At the r2SCAN+rVV10 level, the etch step (*C)3SiF + HF(g) + H2O(g) → (*C)2SiF2 + *CH + H2O(g) (HF breaking the Si-C back bond, with H2O as the proton's relay) on (0001)-oriented 4H-SiC in which every outermost silicon atom carries one hydrogen atom (cell area 0.98 nm²) (remark: on the hexagonally stacked one of this polytype's two terraces) shows a highest occupied level of the slab (before the step, relative to vacuum) of -6.31 eV, a lowest unoccupied level of the slab (before the step, relative to vacuum) of -3.49 eV, a highest occupied level of the slab (after the step, with any gaseous product gone, relative to vacuum) of -6.38 eV and a lowest unoccupied level of the slab (after the step, with any gaseous product gone, relative to vacuum) of -3.60 eV.
At the transition-state theory on r2SCAN-D4//PBE0-D3(BJ) level, the gas-phase reaction RuHF4 → RuF3 + HF (remark: not checked against measurements; a lower saddle may have been missed) shows a log10 of the high-pressure rate constant in s⁻¹ (200 °C) of 5.4, a log10 of the high-pressure rate constant in s⁻¹ (300 °C) of 6.9 and a log10 of the high-pressure rate constant in s⁻¹ (400 °C) of 8.0.
At the DFT (LDA) level, the tetragonal P42/nmc phase of Hf0.5Zr0.5O2 with La (3.12% of cation sites) and Sc (3.12% of cation sites), charge-balanced by vacancies on 1.56% of the O sublattice (σ = 0, single SQS configuration, Hf15Zr15LaScO63) (remark: the same calculation in r2SCAN+rVV10 missed its lab check; the tetragonal cell is distorted, and is tetragonal only on average) shows an energy relative to the polar Pca21 phase of 14.1 meV per formula unit.
According to r2SCAN-D4//ωB97X-D3(BJ), the electron-impact fragmentation of TiCl3(NH3) gas into the cation TiCl2(NH3)⁺ and the atomic anion Cl⁻ (remark: not checked against measurements) has a thermochemical threshold energy at 0 K of 7.68 eV.
At the HSE06 on r2SCAN+rVV10 geometries level, free-standing Al2O3(100) (θ parent phase, C2/m, thickness of 5 cation layers) (orientation given in the axes of a 11.8 × 2.9 × 5.6 Å cell, both faces clean) (remark: not checked against measurements; the k-mesh can miss a band edge) shows an electron affinity (from the bulk band edge, face with the higher vacuum level) of 3.87 eV and an electron affinity (from the bulk band edge, face with the lower vacuum level) of 1.20 eV.
At the ωB97M-V//ωB97X-D3(BJ) level, the gas-phase ligand exchange Nb(CH3)3Cl2 + AlH3 → NbH(CH3)2Cl2 + AlH2(CH3) (remark: not checked against measurements; the saddle lies below the separated products) shows an activation enthalpy at 298 K (from separated reactants, singlet path) of -54.9 kJ/mol.
According to r2SCAN ΔSCF on r2SCAN+rVV10 geometries, a Ga atom (bonded to 6 O) of gaseous tris(acetylacetonato)gallium (Ga(acac)3) (isolated gas-phase molecule) (remark: its lab check passed, but lacked some of these elements; its calibration, in a metal, may not carry over) has a core-level Ga 2p3/2 binding energy (from the vacuum level, calibrated to one measured line) of 1122.53 eV.
According to r2SCAN-D4//PBE0-D3(BJ), the gas-phase reaction [ZrF4]2 → 2 ZrF4 (remark: not checked against measurements) has a dissociation enthalpy at 298 K of 94.9 kJ/mol.
At the ωB97M-V/SMD//B3LYP-D4 level, H2PO4⁻-induced splitting of Si(OSiH3)F2-OSiH3 (SiO2 model cluster) at its Si–O bond under aqueous conditions (microsolvated by 3 extra waters, 1 mol/L etchant, associative route) (remark: this method missed its lab check) shows a Gibbs energy of the fifth transition state relative to the separated reactants (Si-O breaks, 25 °C) of 38.4 kJ/mol and a Gibbs energy of the product complex relative to the separated reactants (25 °C) of 16.0 kJ/mol.
At the r2SCAN+rVV10 level, atomic N adsorbed on hydroxylated monoclinic HfO2(-111), with 2.3 terminal OH, 2.3 bridging OH and 2.3 H2O per nm² (0.76/nm² coverage) (remark: at best metastable, as a reacted form is lower in r2SCAN+rVV10; a bond of the surface opens) shows a deformation energy of the surface of 3.49 eV, an interaction energy of the deformed adsorbate and surface of -5.01 eV, a nonlocal dispersion term of the adsorption energy of -0.11 eV, a zero-point energy change on adsorption of 0.11 eV and a highest harmonic wavenumber of the adsorbate of 1179 cm-1.
At the PBEsol ΔSCF on r2SCAN+rVV10 geometries level, a C atom (in C12H33N4Ti; bonded to 2 H, N and C; C-N 1.46 Å, C-C 1.53 Å; one of 3 alike) of reacted Ti(NEtMe)4 (turned into C12H33N4Ti (with H from the slab, on O)) on (101)-oriented α-cristobalite SiO2 with a single-silanol surface concentration of 4.9 × 10¹⁴ cm⁻² (adsorption density 0.61 nm⁻²) (remark: not checked against measurements; other products may be lower) shows a core-level C 1s binding-energy shift (relative to C bonded to 2 H, N and C in gaseous Ti(NEtMe)4) of 0.01 eV.
According to ωB97M-V//ωB97X-D3(BJ), gaseous PH3 (name: phosphine) (remark: not checked against measurements) has an adiabatic ionization energy of 9.85 eV.